First-principles data

* CaLa<sub>2</sub>Se<sub>3</sub> [#164]: DFT (PBEsol) elastic constant C33 94.17 GPa, elastic constant C44 54.21 GPa, Drude plasma energy (mean over directions) 3.365 eV, Drude plasma energy (in the basal plane) 3.866 eV, Drude plasma energy (along c) 2.020 eV, resistivity times mean free path, ρλ (mean over directions) 23.53 10⁻¹⁶ Ω m²
* Ba<sub>3</sub>Au<sub>2</sub>Cd<sub>2</sub>As<sub>4</sub> [#164]: WC calculated band gap 0.00 eV
* spinel ZnGa2O4 [Fd-3m]: HLE17 calculated smallest direct gap 3.835 eV
* Cu2ScAlSe4 [#121], +1% isotropic strain within the (001) plane: r2SCAN meta-GGA lattice constant a 5.818 Å, lattice constant c 10.86 Å, density 4.654 g/cm³, mean distance to the nearest neighbour 2.434 Å, shortest distance from Sc to its first shell of neighbours 2.594 Å, longest distance from Sc to its first shell of neighbours 2.594 Å
* WTi<sub>3</sub>Si<sub>2</sub>Ge<sub>2</sub> [#47]: r2SCAN meta-GGA energy of formation -0.29 eV per atom
* cesium hydrosulfide [#11], +1% (010) biaxial strain: r2SCAN meta-GGA lattice constant a 4.928 Å, lattice constant b 5.347 Å, lattice constant c 7.338 Å, density 2.917 g/cm³, mean distance to the nearest neighbour 1.976 Å, shortest distance from S to its first shell of neighbours 1.344 Å
* Ba2AlBiO6 [Fm-3m]: r2SCAN meta-GGA volume 13.4 Å³ per atom
* Ir<sub>3</sub>Si [#140]: r2SCAN meta-GGA calculated band gap 0.00 eV
* AgAlSiO<sub>4</sub> [#82]: PET-MAD-S 1.6+D3(BJ) (machine-learned potential) shear modulus (Hill average) 32.80 GPa, Young's modulus (Hill average) 86.67 GPa, elastic constant C11 131.3 GPa, elastic constant C12 59.65 GPa, elastic constant C13 63.79 GPa, elastic constant C33 96.70 GPa
* MgCu<sub>2</sub>SiS<sub>4</sub> [#121]: optB88-vdW hole mass (harmonic mean over directions) 0.677 m_e
* chalcopyrite zinc germanium phosphide [#122]: DFT (PBEsol) energy of formation -0.21 eV per atom [experimental value: formation enthalpy -96.7 kJ/mol]
* HRhS<sub>2</sub> [#31], -2% (010) biaxial strain: vdW-DF-cx calculated smallest direct gap 0.520 eV
* Li<sub>2</sub>PbSe<sub>3</sub> [#44]: B3LYP bulk modulus 24 GPa
* LuScAu<sub>2</sub>O<sub>6</sub> [#10], +1.5% (100) biaxial strain: HSE06 hybrid DFT volume 13.7 Å³ per atom
* In<sub>4</sub>Al<sub>2</sub>PSb<sub>5</sub> [#156], -1.5% (0001) biaxial strain: DFT (PBEsol) lowest optical phonon at the zone centre (negative if imaginary) 22.80 cm⁻¹
* KHSe [#160]: HSE06 hybrid DFT bulk modulus 13 GPa